First-principles data

compound, symmetry, functional, DOS within ~0.4 eV of EF [states/eV per atom], largest atomic spin magnetic moment [μ_B]
In₂Ti₆ON, Fm3̄m, LDA (VWN), 1.225, 0.000